{"formula": "free-standing GeO₂(100) thin film (rutile, P42/mnm, 6 cation layers)", "case": "double-sided adsorption, 5 H₂O per side per (2×2) cell of 51 Å²", "xc": "r2SCAN+rVV10", "remark": "not checked against measurements", "tensile (+) or compressive (−) surface stress along the cell's 5.75 Å axis [N/m]": -1.38, "tension-positive surface stress at right angles to the cell's 5.75 Å side [N/m]": -1.73, "magnitude of the shear component of the surface stress along the 5.75 Å axis [N/m]": 0.00}